Calculated properties

A single additional Cu atom in CoSi₂ [Fm-3m, #225] (having replaced one Co by kick-out, that Co pushed off its site) was studied in r2SCAN, where its Cu Bader charge equals -0.89 e, its magnetic moment on the Cu atom equals 0 Bohr magnetons, its relaxation volume equals 5.9 Å³ and its nearest Cu–Si separation equals 2.30 Å.

Within r2SCAN, the (Cu_Ga + Liᵢ) complex in zinc blende AsGa (charge -1, atom: Cu with 4 As at 2.32 to 2.42 Å and 1 Li at 2.38 Å, part of the defect) is found to have a Cu Bader charge q (ground state) of 0.12 e.